Simulation summary

DFT-HSE06 run on TaNbSi, (110)-oriented slab, about 9 Å thick ({112} on the underlying tetragonal axes), with W for the outermost Ta finished: calculated band gap = 0.0 eV
DFT-r2SCAN run on Ca5Pb3 (P63/mcm), In-for-Pb substitution, 1 in 12 finished: density of states within about 0.4 eV of the Fermi level = 0.570 states/eV per atom
DFT-HSE06 run on TaVO5 (Pnma), Pd substituting for V, 1 in 4 (remark: doubtful: it includes the strain energy of another functional's geometry) finished: substitution energy = 12.4 eV
DFT-r2SCAN run on Hf2WGa2(100) slab (P4/mbm), 6.9 Å film finished: work function = 3.9 eV
optB88-vdW run on Ba2VS4 (P21/m), In substituting for V, 1 in 4 finished: density of states within about 0.4 eV of the Fermi level = 0.323 states/eV per atom, spin polarisation near the Fermi level = 73.00 %, net spin moment of the cell = 1.983 μB, largest spin moment on one atom = 0.847 μB
DFT-r2SCAN run on Sr2CaBN3 (P4/mmm), (110) surface, 5.2 Å film finished: surface energy = 0.6 J/m²
DFT-r2SCAN run on MgCuAgTiS4 (I-4) finished: elastic constant C33 = 83.59 GPa, elastic constant C44 = 22.72 GPa, energy of mixing from MgAg2TiS4 and MgCu2TiS4 in the I-4 structure = 0.010 meV/atom, Poisson's ratio (Hill average) = 0.384, longitudinal speed of sound in a polycrystal = 5.020 km/s, transverse speed of sound in a polycrystal = 2.177 km/s
DFT-PBEsol run on NaGaSi(11-20) slab (P63/mmc), 8.2 Å film finished: ionization potential = 4.1 eV